Zn2Ag2Ca3P4 in P-3m1, trigonal; HSE06 hybrid DFT; DOS near EF (about ±0.4 eV) 0.026 states/eV per atom
La4CuPdSn8 in Cm; GGA-PBEsol; DOS near EF (about ±0.4 eV) 0.405 states/eV per atom
TaMnIr2 in Pmmm, +0.75% biaxial strain in the (001) plane; GGA-PBEsol (remark: not the ground state); DOS near EF (about ±0.4 eV) 0.830 states/eV per atom; maximum spin magnetic moment on a single atom 2.030 Bohr magnetons; E_strain 2.201 meV atom⁻¹; average in-plane stress (tensile positive) 3.411 GPa
Ba3Mn2O3S4 in P63; r²SCAN+rVV10; DOS near EF (about ±0.4 eV) 0.181 states/eV per atom; spin polarisation near the Fermi level 99.19 %; maximum spin magnetic moment on a single atom 3.822 Bohr magnetons
Ge3Si6C5 in R3m, rhombohedral, under 3 GPa pressure; GFN1-xTB (tight binding) (remark: doubtful: it relaxed to a cell whose proportions differ from the given one's by over 8%); DOS near EF (about ±0.4 eV) 0.296 states/eV per atom
Ni6Pd5Ir in Pmm2, orthorhombic; vdW-DF2; DOS near EF (about ±0.4 eV) 1.682 states/eV per atom; spin polarisation near the Fermi level -37.52 %; maximum spin magnetic moment on a single atom 0.738 Bohr magnetons
Ag2V3TiTa6 in I4mm, tetragonal, keeping the Zr6TiV3Ag2 lattice; r2SCAN meta-GGA (remark: doubtful); DOS near EF (about ±0.4 eV) 1.232 states/eV per atom
Sn2Nb in Fddd, orthorhombic, keeping the WSn2 lattice; optB88-vdW; DOS near EF (about ±0.4 eV) 0.522 states/eV per atom
IrTi2 in Fd-3m, cubic, under biaxial strain of +1.2% in the (111) plane; GGA-PBEsol; DOS near EF (about ±0.4 eV) 1.256 states/eV per atom; E_strain 2.688 meV atom⁻¹; average in-plane stress (tensile positive) 2.566 GPa
Hf3C2Sb in P63/mmc; DFT-LDA; DOS near EF (about ±0.4 eV) 0.327 states/eV per atom
Si-VII; r²SCAN+rVV10; DOS near EF (about ±0.4 eV) 0.368 states/eV per atom; energy relative to the Pm-3m phase 216.0 meV atom⁻¹
Cd5Ru6P in Immm, orthorhombic, under 5 GPa pressure; GGA-PBEsol; DOS near EF (about ±0.4 eV) 1.068 states/eV per atom; maximum spin magnetic moment on a single atom 0.000 Bohr magnetons
ordered Zr0.875Ti0.125Si in Cm, monoclinic; GGA-PBEsol; DOS near EF (about ±0.4 eV) 0.321 states/eV per atom
Hf3NbS8 in R-3m; rev-vdW-DF2; DOS near EF (about ±0.4 eV) 0.310 states/eV per atom
IrCo7Ti8 in I4/mmm, tetragonal, under 16 GPa pressure; r2SCAN meta-GGA; DOS near EF (about ±0.4 eV) 0.643 states/eV per atom; spin polarisation near the Fermi level 65.24 %; maximum spin magnetic moment on a single atom 1.357 Bohr magnetons
Al6NiIrTi4 in Imm2, orthorhombic; r2SCAN meta-GGA; DOS near EF (about ±0.4 eV) 0.644 states/eV per atom
Fe2Y2O5 in P42/m, tetragonal; r2SCAN meta-GGA; DOS near EF (about ±0.4 eV) 0.247 states/eV per atom; spin polarisation near the Fermi level -66.34 %; maximum spin magnetic moment on a single atom 3.514 Bohr magnetons
Zr4C2NO in Imma, orthorhombic; GGA-PBEsol; DOS near EF (about ±0.4 eV) 0.271 states/eV per atom; E − E(Cmmm ordering) -13.10 meV atom⁻¹
W4SO7 in R3; DFT-LDA; DOS near EF (about ±0.4 eV) 0.482 states/eV per atom
Ni12Hf2Si7 in P-3, trigonal; mBEEF; DOS near EF (about ±0.4 eV) 0.472 states/eV per atom
Sn3HfS4Se2Te2 in Cm, monoclinic; r²SCAN+D3(BJ); DOS near EF (about ±0.4 eV) 0.192 states/eV per atom
CoMg2Li9O3 in P-3m1, trigonal; HSE06 hybrid DFT; DOS near EF (about ±0.4 eV) 0.273 states/eV per atom; spin polarisation near the Fermi level -13.74 %; maximum spin magnetic moment on a single atom 1.979 Bohr magnetons
CdCu2SiSe4 in Ama2, orthorhombic, keeping the Cu2CdSiS4 lattice; r2SCAN meta-GGA; DOS near EF (about ±0.4 eV) 0.203 states/eV per atom
C8H7Cl4N2O2 in P21/m, monoclinic; r²SCAN+D3(BJ); DOS near EF (about ±0.4 eV) 0.058 states/eV per atom